Crystal  Symmetry  Functional  Formation energy per atom [eV/atom]
SrLi4K2Ge24P24  P4/m  DFT-r2SCAN  -0.2
BiBa2CsI2  P-3m1  r²SCAN+rVV10  -1.6
V16PdAg8Ca3O48  P4  r²SCANh  -2.2
Ga2GeO5  Pnnm  DFT-HSE06  -1.9
Zn2Nd2SbAsO2  P2/m  DFT-HSE06  -1.8
VLuO4  C2/m  r²SCAN+rVV10  -3.2
Ru2CuBr6  Cm  DFT-r2SCAN  -0.4
AlCaGeN3  Cc  DFT-r2SCAN  -0.9
Hf10BiCeO24  P1  DFT-r2SCAN  -3.5
Pt3Pa  Pm-3m  DFT-r2SCAN  -0.9
SnBe6Zn6CuS14  P1  r²SCANh  -1.0
V2CrBeB2O12  C2  r²SCAN+rVV10  -2.4